First-principles data

At the r²SCAN level, a (310) slab of TiV5 (space group #12) shows a specific surface energy of 2.34 J m-2.

According to r2SCAN+U, CoRh2O4 (space group Fd-3m) has a ρ of 7.04 g/cm³ and a formation energy with respect to competing phases of -44 meV/atom.

According to r²SCAN, a (110) slab of enargite-type Cu3PSe4 has a specific surface energy of 0.20 J m-2.

According to r²SCAN, Mn3Ge2 (space group #166) has a formation energy from the elements of -0.12 eV per atom.

At the AFQMC on cohesion (against r2SCAN+rVV10) level, SrH2Cl4 (space group #43) shows a cohesive energy correction ΔE_coh from AFQMC of -0.03 eV per atom.

At the r²SCAN level, a (11-20) slab of TiCo7 (space group #187) shows a specific surface energy of 2.18 J m-2.

At the HSE level, K2SnO3 (space group #62) shows a theoretical E_g of 3.93 eV.

According to r2SCAN+rVV10, GeI2Br2 (space group #15) has a relative mass loss Δm/m_0 for the first I removal step of 26.1 %.